TiNbO4 [Cmmm] was studied in PBE, where its density of states at the Fermi level equals 0.670 states/eV per atom.
Sb [Pm-3m] (at 1.5 GPa) was studied in AM05, where its density of states at the Fermi level equals 0.450 states/eV per atom and its mean carrier speed at the Fermi energy equals 16.66 10⁵ m/s.
TaNbC [P3m1, no. 156] (-1.5% biaxial strain in the (11-20) plane) was studied in PBEsol, where its density of states at the Fermi level equals 0.285 states/eV per atom, its E_strain equals 10.88 meV/atom and its mean biaxial stress (tension positive) equals -8.146 GPa.
ordered Si0.5Ge0.5 [P6_3/mmc, no. 194] (at 4 GPa) was studied in PBE, where its density of states at the Fermi level equals 0.350 states/eV per atom.
Within PBE, ordered In0.5Ga0.5As0.5Sb0.5 [R3m, no. 160] (+3% biaxial strain in the (10-10) plane, other dimensions held) is found to have a density of states at the Fermi level of 0.111 states/eV per atom.
Within PBE+SOC, Mo2GeC [P3m1] (remark: doubtful) is found to have a density of states at the Fermi level of 0.318 states/eV per atom.
ZrSeTe [P3m1, no. 156] (at 2 GPa) was studied in PBE+D3(BJ), where its density of states at the Fermi level equals 0.296 states/eV per atom and its mean carrier speed at the Fermi energy equals 4.465 10⁵ m/s.
Within PBEsol, BaSi [Cmcm, no. 63] (on the lattice of BaGe) is found to have a density of states at the Fermi level of 0.291 states/eV per atom.
Within PBE+SOC, PtRu2GaAl2 [Cmmm, no. 65] (at 5 GPa) is found to have a density of states at the Fermi level of 0.214 states/eV per atom.
RuFe3Sn4 [R3, no. 146] was studied in r²SCAN, where its density of states at the Fermi level equals 0.491 states/eV per atom, its spin polarisation near the Fermi level equals -18.72 % and its largest local magnetic moment (spin contribution) equals 2.183 μ_B.
Within vdW-DF2, Ga2HgSn [Cm] (on the lattice of HgPb2Sn) is found to have a density of states at the Fermi level of 0.498 states/eV per atom.
ordered NiGe0.5Si0.5 [Pmc2_1, no. 26] (-1.5% biaxial strain in the (001) plane) was studied in PBEsol, where its density of states at the Fermi level equals 0.278 states/eV per atom, its E_strain equals 3.571 meV/atom and its mean biaxial stress (tension positive) equals -2.865 GPa.
Within PBEsol, YB5C [P4mm, no. 99] is found to have a density of states at the Fermi level of 0.259 states/eV per atom.
Within r²SCAN, CuZnAlP2 [Pmmm] is found to have a density of states at the Fermi level of 0.377 states/eV per atom.
NbMoSe3S [P3m1, no. 156] was studied in PBE+D3(BJ), where its density of states at the Fermi level equals 0.486 states/eV per atom.
Within AM05, Ag5As [R32, no. 155] (+1.6% biaxial strain in the (0001) plane) is found to have a density of states at the Fermi level of 0.207 states/eV per atom.
Fe2AsBr [P3m1, no. 156] (at 4 GPa) was studied in r²SCAN, where its density of states at the Fermi level equals 0.512 states/eV per atom, its mean carrier speed at the Fermi energy equals 2.264 10⁵ m/s, its spin polarisation near the Fermi level equals -15.79 % and its largest local magnetic moment (spin contribution) equals 2.660 μ_B.
Within PBE+D3(BJ), Au2BrI [Amm2] is found to have a density of states at the Fermi level of 0.082 states/eV per atom, a GH of 9.00 GPa, an isotropic Young's modulus in the Voigt–Reuss–Hill (VRH) scheme of 24.05 GPa and a Poisson's ratio (Voigt–Reuss–Hill average) of 0.336.
cubic VN (on the lattice of VC) was studied in r²SCAN, where its density of states at the Fermi level equals 0.912 states/eV per atom and its mean carrier speed at the Fermi energy equals 4.265 10⁵ m/s.
Within LDA, face-centered cubic Pt (+2.4% biaxial strain in the (111) plane) is found to have a density of states at the Fermi level of 1.732 states/eV per atom, a mean carrier speed at the Fermi energy of 4.390 10⁵ m/s, an E_strain of 17.12 meV/atom and a mean biaxial stress (tension positive) of 7.630 GPa.
Ti6BSi2 [P-62m] (+1.5% shear strain between [1-100] and [0001]) was studied in AM05, where its density of states at the Fermi level equals 0.607 states/eV per atom.
Within LDA, HfCl3 [P-31m, no. 162] is found to have a density of states at the Fermi level of 0.727 states/eV per atom.
Within vdW-DF-cx, MoSiC2 [P-4m2, no. 115] is found to have a density of states at the Fermi level of 0.668 states/eV per atom and a mean carrier speed at the Fermi energy of 4.038 10⁵ m/s.
Within PBE, HfN [P-6m2] is found to have a density of states at the Fermi level of 0.906 states/eV per atom and a mean carrier speed at the Fermi energy of 3.125 10⁵ m/s.